Calculated properties

the product complex of the gas-phase ligand exchange NiCl2 + Al(C2H5)3 → Ni(C2H5)Cl + Al(C2H5)2Cl (triplet) was studied in ωB97M-V//ωB97X-D3(BJ) (remark: not checked against measurements), where its enthalpy at 298 K with respect to the infinitely separated reactants equals -170.6 kJ/mol.
the gas-phase adduct of RuF5 with SiHCl3 preceding the silylation step that forms Ru(SiCl3)F4 and HF (spin-3/2 state) was studied in PW6B95-D3(BJ)//ωB97X-D3(BJ) (remark: not checked against measurements), where its enthalpy at 298 K with respect to the infinitely separated reactants equals -74.4 kJ/mol.
the reactant complex of the gas-phase protolysis Al(CH3CH(CH3)O)(CH3)2 + CH3C(O)OH → Al(CH3C(O)O)(CH3)2 + CH3CH(CH3)OH (singlet spin state) was studied in ωB97M-V//ωB97X-D3(BJ) (remark: not checked against measurements), where its enthalpy at 298 K with respect to the infinitely separated reactants equals -52.7 kJ/mol.
the product complex of the gas-phase protonolysis Sb(N(CH3)2)3 + N2H4 → Sb(N(CH3)2)2(NH2NH) + HN(CH3)2 (singlet spin state) was studied in PW6B95-D3(BJ)//ωB97X-D3(BJ) (remark: not checked against measurements), where its enthalpy at 298 K with respect to the infinitely separated reactants equals -21.5 kJ/mol.
Within ωB97M-V//ωB97X-D3(BJ), the gas-phase complex formed between HfF4 and HN(CH3)2 before protolysis releases HF and leaves Hf(N(CH3)2)F3 (singlet spin state) (remark: not checked against measurements) is found to have an enthalpy at 298 K with respect to the infinitely separated reactants of -118.9 kJ/mol.
Within r²SCAN-D4//ωB97X-D3(BJ), the reactant complex of the gas-phase protolysis Rh(NH2)Cl2 + NH3 → Rh(NH2)2Cl + HCl (triplet) (remark: not checked against measurements) is found to have an enthalpy at 298 K with respect to the infinitely separated reactants of -157.4 kJ/mol.
the reactant complex of the gas-phase protolysis YCl3 + CH3OH → Y(CH3O)Cl2 + HCl (singlet) was studied in PBE0-D3(BJ)//ωB97X-D3(BJ) (remark: not checked against measurements), where its enthalpy at 298 K with respect to the infinitely separated reactants equals -125.9 kJ/mol.
the reactant complex (RC) of the protolysis In(CH3O)Cl2(g) + CH3OH(g) → In(CH3O)2Cl(g) + HCl(g) (singlet spin state) was studied in ωB97M-V//ωB97X-D3(BJ) (remark: not checked against measurements), where its enthalpy at 298 K with respect to the infinitely separated reactants equals -85.8 kJ/mol.